HSE06-D3(BJ)//r2SCAN+rVV10 run on GaSb(110) surface without adsorbates, reaction Zn (adatom) + Ga (top layer) → Zn (top layer) + Ga (adatom) (an adatom's exchange into the top layer), in-plane supercell area 1.58 nm² (remark: not checked against measurements) finished: ΔE‡ = 0.94 eV, ΔE‡_rev = 0.82 eV
r2SCAN+rVV10 run on clean InN(0001) 2x2, In adatom model, reaction SiH4(g) → SiH3* + H* (dissociative adsorption; SiH3 goes to the In adatom and H to the In rest atom) at an adatom and the nearest rest atom (bare In and bare In), in-plane supercell area 1.30 nm² finished: ZPE contribution to the adsorption energy of the precursor state before reaction = 0.02 eV
PBE0-D3(BJ)//ωB97X-D3(BJ) run on the gas-phase dissociative ionization e⁻ + ZnMe(CH2Ph) → Zn(CH2Ph)⁺ + CH3 + 2 e⁻ (remark: not checked against measurements) finished: thermochemical threshold at 0 K = 9.62 eV
HSE06 on r2SCAN geometries run on cobalt interstitial in amorphous TiO₂, E_F − E_VBM = E_g/2 (remark: not checked against measurements; a learned potential made the glass) finished: stable charge state q = 2 e
LAK on r2SCAN geometries run on amorphous In-Ga-Zn oxide (In:Ga:Zn = 1:3:6), O atom (bonded to 3 Ga; 2.95 Å from the defect) at interstitial H (charge +1; as a hydroxyl; nearest metals Zn at 2.4 Å, Ga at 2.5 Å, Zn at 2.6 Å, Zn at 2.8 Å and Zn at 2.9 Å) (remark: such values missed their lab check; a learned potential made the glass) finished: ¹⁷O quadrupolar coupling constant C_Q = 5.22 MHz
DFT-r2SCAN run on wurtzite zinc oxide (space group P6₃mc), oxygen vacancy complexed with a hydrogen interstitial (V_{O}–Hᵢ), charge +1, C3v symmetry, local vibrational mode: the highest of 2, 2-fold degenerate (remark: the H fills the vacancy) finished: mode kinetic energy fraction on the defect H = 0.96
DFT-PBEsol run on vacancy-compensated Sc-doped Pca2₁ Hf₀.₅Zr₀.₅O₂, Sc on 12.5% of cation sites and vacancies on 3.12% of O sites, coherently strained (111) film, 0% biaxial, disorder represented by one Hf₁₄Zr₁₄Sc₄O₆₂ quasirandom cell, single ferroelectric domain, 1-axis long, 3-axis parallel to the fluorite-referenced polarization (remark: not checked against measurements; functionals disagree widely) finished: piezoelectric coefficient e33 = -0.31 C m⁻²
PBE0-D3(BJ)//ωB97X-D3(BJ) run on dissociation of an isolated Rh(O)H molecule into RhO and H⁻ upon capture of a free electron (remark: not checked against measurements) finished: thermochemical threshold at 0 K = 1.86 eV
r2SCAN+rVV10 run on slab of Ge(111) whose top-layer atoms are each capped with one F, etch step (*Ge)2GeF2 + HF(g) → (*Ge)GeF3 + *GeH (HF breaking the Ge-Ge back bond; once the site has reacted with 1 F2), A_cell = 1.25 nm² (remark: this method missed its lab check on barriers; an adsorbed atom starts beneath the surface; other bonds change too) finished: activation barrier relative to the adsorbed reactants = 1.35 eV, transition-state energy relative to the separated reactants = 0.95 eV, backward activation energy E_a,b = 0.92 eV, overall reaction barrier, taken as the greatest climb from any state to one after it = 1.35 eV
ωB97M-V//r2SCAN+rVV10 run on WCl₆ adsorbate on a hydroxylated TiO₂(001) anatase surface with a terminal OH coverage of 4.7 per nm², undissociated, 0.78 molecules/nm² (remark: not checked against measurements; the real surface's reconstruction is left out) finished: adsorption energy, defined as E(adsorbate/surface) − E(surface) − E(free adsorbate) = -0.61 eV
r2SCAN+rVV10 run on SiMe3(NHSiMe3) adsorbed on amorphous SiO2 with 4.1 OH per nm², undissociated, 0.69 molecules/nm² (remark: one small patch, and a learned potential made the glass; the surface is metastable, as it has a lower form) finished: substrate deformation energy E_def,sub = 0.16 eV, adsorbate deformation energy = 0.12 eV, interaction energy of the deformed adsorbate and surface = -1.27 eV, ΔE_c,nl on adsorption (nonlocal dispersion term) = -0.44 eV
r2SCAN with half a core hole run on amorphous In-Zn mixed oxide with a molar In-to-Zn ratio of 1:1, O atom (of a hydroxyl; neighbours Zn at 2.13 Å (which has 4 O), In at 2.19 Å (6 O), In at 2.20 Å (6 O); H at 1.010 Å; 1.01 Å from the defect) at interstitial H (charge +1; as a hydroxyl; nearest metals Zn at 2.4 Å, Zn at 2.6 Å, In at 2.6 Å, In at 2.8 Å and In at 3.0 Å), 1 eV broadening, energies calibrated against the measured ZnO peak (remark: such values missed their lab check; a learned potential made the glass) finished: leading-edge position of the O K-edge XAS at σ_abs = 0.25 Mb = 533.01 eV, E_centroid (O K-edge XAS, 528–548 eV) = 540.05 eV, position of the 1st of 3 absorption peaks at the O K edge = 534.7 eV, absorption peak position E_peak at the O K edge (peak 2 of 3) = 537.6 eV, E_peak (O K-edge absorption, peak 3 of 3) = 541.6 eV